First-principles data

OH-terminated α-cristobalite SiO₂(101) (single silanols, 4.9 nm⁻²), ordered monolayer of the silanetriol C11H26O3Si (O-H* + R-Si(OH)3 → O-Si(OH)2R* + H2O, R = undecyl) / BEEF-vdW on rev-vdW-DF2 geometries (remark: this kind of calculation missed its lab check; the silanes aren't cross-linked) / optimal packing density in terms of energy per molecule, comparing 2.45 and 4.9 2.45 molecules/nm²
amorphous InGaZnO4 (cooled at 270 K/ps), In atom (bonded to 6 O; 2.59 Å from the defect) at an O vacancy holding two H (charge +2; as one H on metal and a hydroxyl; the missing O was bonded to 2 In and 2 Zn; nearest metals Zn at 1.7 Å, Zn at 1.9 Å, In at 2.9 Å, In at 3.4 Å and Ga at 3.5 Å) / r2SCAN (remark: not checked against measurements; a learned potential made the glass; includes a lasting rearrangement of the glass; without the cell's charged background, about 0.2 eV higher per unit of positive charge; with the core hole its sign may differ) / In 1s binding energy shift in the initial-state approximation, relative to the In mean in the pristine film 0.08 eV / defect-induced initial-state shift in the In 1s binding energy of the same atom 0.23 eV